DFT results

the reaction CH2OH* → CHOH* + H* on Rh(100); harmonic transition-state theory on RPBE//rev-vdW-DF2; log10 of the forward rate constant in s⁻¹ at 200 °C: 11.9; log10 of the forward rate constant in s⁻¹ at 300 °C: 12.1; log10 of the forward rate constant in s⁻¹ at 400 °C: 12.3; common logarithm of the rate constant of the back reaction in s⁻¹ per site, at 300 °C and unit coverages: 7.6
the reaction AlCpCl2* → AlCl2* + (Cp)* on Al-terminated NiAl(100); harmonic transition-state theory on RPBE//rev-vdW-DF2 (remark: an adsorbate's ring lies on the surface, and has nearly left its metal); log10 of the forward rate constant in s⁻¹ at 200 °C: 12.6; log10 of the forward rate constant in s⁻¹ at 300 °C: 12.7; log10 of the forward rate constant in s⁻¹ at 400 °C: 12.9